1. initially bare anatase TiO2(001), after replacing 7.0 O per nm² by 2 Br each, 1.28 nm² cell: HSE06//r2SCAN+rVV10 (remark: a rebuilt layer, which a real surface needn't reach; the starting surface has a lower form) shift of the vacuum level from the unmodified surface (against the potential deep in the slab) 1.05 eV
2. reaction RuCp2(g) + 3 Al(C2H5)3(g) → RuAl(s) + 2 AlCp(g) + 6 C2H4(g) + 3 C2H6(g) + 3/2 H2(g): r2SCAN+rVV10//rev-vdW-DF2 (remark: this method missed its lab check, putting depositions too far uphill) electronic reaction energy 4.21 eV, reaction free energy with each gas at 1 bar (200 °C) -1.72 eV, reaction free energy with each gas at 1 bar (300 °C) -2.82 eV, reaction free energy with each gas at 1 bar (400 °C) -3.90 eV
3. diamond cubic Si [No. 227], S_Si-F_i, charge 0, spin 1/2, about Cs symmetry, nucleus: Si with 1 F at 1.62 Å and 3 Si at 2.32 to 2.33 Å, 4.42 Å from the atom with the most spin: PBEsol on HSE06 geometries (remark: probably depends on the cell's size; sensitive to the k-mesh) net spin on the atom (in its Voronoi cell) 0.022 electrons
4. a-InGaZnO (In:Ga:Zn = 2:3:1), O atom (bonded to 2 Ga and 1 Zn; 2.95 Å from the defect) at interstitial H (charge -1; as H on metal; nearest metals Ga at 1.6 Å, Ga at 2.3 Å, Ga at 2.5 Å, Ga at 2.7 Å and Ga at 3.0 Å): r²SCAN (remark: not checked against measurements; a learned potential made the glass; usually not the lowest form at this charge; without the cell's charged background, about 0.2 eV higher per unit of positive charge; with the core hole its sign may differ) initial-state O 1s binding-energy shift (relative to its element's mean in the defect-free film) -0.01 eV, initial-state O 1s binding-energy shift (relative to the same atom without the defect) -0.14 eV
5. hexagonal La2O3 [No. 164], Hf_La-Sr_La, charge 0, on the O site with 4 La at 2.37 to 2.45 Å, atom: Hf with 6 O at 2.08 to 2.20 Å, part of the defect: r²SCAN Bader charge of Hf (ground state) 2.59 e
6. m-HfO2, C_O-Y_Hf, charge 0, spin 1/2, on the O site with 3 Hf at a mean 2.08 Å, about C1 symmetry, nucleus: O with 3 Hf at 2.04 to 2.13 Å, 2.71 Å from the atom with the most spin: HSE06 isotropic ¹⁷O hyperfine coupling a -9.46 MHz, axial ¹⁷O hyperfine coupling b (A∥ = a + 2b) -4.30 MHz, net spin on the atom (in its Voronoi cell) 0.033 electrons, net s spin on the atom (in its PAW sphere) 0.001 electrons, net p spin on the atom (in its PAW sphere) 0.020 electrons
7. bare Ta(110), reaction Ti(NMe2)3* → Ti(NMe2)2* + NMe2* (further dissociation; following Ti(NMe2)4 → Ti(NMe2)3* + NMe2*; the grafted Ti is bonded to three Ta of the surface), 1.23 nm² cell: r2SCAN+rVV10 (remark: a structure isn't fully relaxed; the starting surface has a lower form) Ti-N distance at the transition state (a bond that the reaction breaks) 2.94 Å, lower bound on the transition state's imaginary frequency 55 cm-1
8. Ge-I, N_Ge-Si_Ge, at the measured lattice, charge 0, spin 1/2, about Cs symmetry, nucleus: Si with 1 N at 1.80 Å and 3 Ge at 2.42 to 2.50 Å, part of the defect, 3.8 Å from the atom with the most spin: r2SCAN on HSE06 geometries net spin on the atom (in its Voronoi cell) 0.012 electrons
9. surface reaction HCHO_ads → HCO_ads + H_ads on Ir(111) with 7.8 × 10¹⁴ cm⁻² of preadsorbed CO, in-plane cell area 1.03 nm²: RPBE//rev-vdW-DF2 (remark: the layer rearranges into a higher form than its reference, and a lower one may exist; the saddle is mainly another motion than the bond's breaking; the clean surface's value is doubtful) energy of the transition state less that on the clean surface, both relative to the gas 0.78 eV
10. substitutional Ga on an Hf site near the amorphous HfO2/amorphous InGa3Zn2O8 interface, 6-coordinated site (all O) in amorphous HfO2, 0.5 Å away from interface 1: TASK (remark: one site in one model; shallow levels aren't counted) stable charge with the Fermi level at the VBM of amorphous InGa3Zn2O8 0.00 e, stable charge with the Fermi level at the CBM of amorphous InGa3Zn2O8 -1 e
11. V_S–NH complex near the a-HfO2/monolayer WS2 interface, 1.5 Å from interface 1 in monolayer WS2: r2SCAN+rVV10 (remark: one site in one model; the passivant doesn't stay bonded at the defect; this method missed its lab check) O-H bond length (charge state 0) 0.994 Å, harmonic O-H stretch wavenumber (charge state 0) 3138 cm-1, harmonic O-D stretch wavenumber (charge state 0) 2284 cm-1
12. Cl/Si0.5Ge0.5(100)-(2×1) at a coverage of one Cl on each dimer atom, etch step (*Si)SiCl3 + *Ge-Cl → *Si-*Ge + SiCl4(g), where the two that stay were already bonded before the step (SiCl4 leaving, with a neighbour's Cl; once the site has reacted with 2 Cl2), reactant geometry at the Si center: r(Si-Cl) = 2.05, 2.05, 2.06 Å, r(Si-Si) = 2.46 Å, the 2.46 Å bond dissociates, in-plane cell area 1.22 nm²: RPBE//r2SCAN+rVV10 (remark: r2SCAN+rVV10 missed its lab check on barriers; includes the strain of a crowded layer; may include the relief of strain in an etched pit; one random arrangement of the alloy) reverse barrier (from the adsorbed products) 1.95 eV